When C5H13Cl3N2Mg (space group P21) is calculated with LAK, the electron effective mass is 1.11 m_e.